Calculated properties

crystal  system  method  remark  result
C-type Y2O3  Ge_{Y}–N_{O}, charge -2, on the Y site with 6 O at 2.28 Å, atom: Y with 5 O at 2.18 to 2.38 Å and 1 N at 2.36 Å, 2.4 Å from the defect  r²SCAN  -  ground-state partial charge on yttrium from Bader analysis 2.17 e; Δq_Bader(Y) relative to the pristine bulk -0.03 e
non-crystalline HfOF2  ligand transfer F* + Si(CH3)4 → CH3* + SiF(CH3)3, which hands CH3 to a top Hf atom (originally bonded to 6 F), 1.39 nm^2 surface supercell  r²SCAN+rVV10  one site of one small amorphous model  Bader charge of the reacting F atom at the transition state -0.81 e; Bader charge of the reacting Hf atom at the transition state 2.83 e; Bader charge of the reacting Si atom at the transition state 2.90 e; Bader charge of the reacting C atom at the transition state -0.59 e
dimerized Si(100)-(2×1) with one NH2 at the same end of every dimer in the row and one H at the opposite end  etch step (*Si)2(*SiH)Si(NH2) + HF(g) + HF(g) → (*Si)2SiF(NH2) + *SiH2 + HF(g) (HF breaking the Si-Si dimer bond, with a second HF as the proton's relay), supercell cross-section 1.18 nm²  transition-state theory on RPBE//r²SCAN+rVV10  r2SCAN+rVV10 missed its lab check on barriers; a higher saddle may lie on the way; the relay never takes the proton  log10 of the elementary-step rate constant in s⁻¹ from the adsorbed state at T = 25 °C -14.2; log10 of the elementary-step rate constant in s⁻¹ from the adsorbed state at T = 250 °C -1.8; log10 of the elementary-step rate constant in s⁻¹ from the adsorbed state at T = 600 °C 4.9
(101) surface of α-cristobalite SiO2 with a single-silanol density of 4.9 nm⁻²  Cl atom (in ClHOSb; bonded to Sb) of the adsorbed product of the step O-SbCl2* + H2O → O-SbCl(OH)* + HCl (earlier: SbCl3 binds at O-H and loses Cl as HCl), θ = 0.61 nm⁻²  r²SCAN+rVV10  the product may have lower forms  chlorine–antimony bond length 2.35 Å; z coordinate relative to the highest non-hydrogen atom of the slab without adsorbate 2.5 Å
fluorinated α-Al2O3(0001) with 10.2 F/nm²  ligand transfer F* + Sn(acac)2 → acac* + SnF(acac), which hands acac to a top Al atom (originally bonded to 2 O and 2 F), 1.37 nm^2 surface supercell  rev-vdW-DF2//r²SCAN+rVV10  r2SCAN+rVV10 missed its lab check on barriers; a lower path may exist; a more strongly bound state lies off this path; the saddle covers only part of the step; the saddle may be that of another motion; the starting site has a lower form  E_a,overall (largest rise from any state to a later one, incl. desorption) 0.78 eV
amorphous indium gallium zinc oxide with an atomic ratio of In:Ga:Zn = 4:1:1  Ga atom (bonded to 4 O; 3.01 Å from the defect) at an O vacancy holding one H (charge +1; as H on metal; the missing O was bonded to 4 In; nearest metals In at 2.1 Å, In at 2.3 Å, In at 2.5 Å, In at 2.6 Å and Ga at 3.3 Å)  LAK on r²SCAN geometries  such values missed their lab check; a learned potential made the glass  gallium-71 quadrupolar coupling C_Q 13.4 MHz
reconstruction of clean monoclinic HfO2(001) in which 2 Br were then put in place of O at 2.8 per nm²  recoil ejection of Br from the surface, PKA: outermost Br with 1 Br–Hf bond to the surface, E_PKA = 5.589 eV, direction: outward normal, cell: 1.06 nm², temperature: 0 K, one trajectory  r²SCAN molecular dynamics  the fragment may still share charge with the slab where its flight was stopped  force on bromine directed back towards the surface at 15.37 fs 2.33 eV/Å; force on bromine directed back towards the surface at 32.37 fs 2.01 eV/Å; force on bromine directed back towards the surface at 50.37 fs 1.61 eV/Å; force on bromine directed back towards the surface at 71.37 fs 1.22 eV/Å; force on bromine directed back towards the surface at 95.37 fs 0.92 eV/Å; force on bromine directed back towards the surface at 122.37 fs 0.48 eV/Å
first intermediate of the wet-etch step in which aqueous HF2⁻ breaks the Si-Si bond of Si(SiH3)F2-SiH3 (cluster model of silicon)  2 further explicit waters, etchant at 1 mol/L, associative path; at this point: adduct  ωB97M-V/SMD//B3LYP-D4  -  Wiberg bond order (WBO) of the silicon–silicon bond to the leaving group 0.92; IAO partial charge of the central Si 1.21 e; net atomic charge of the leaving Si from IAO population analysis 0.32 e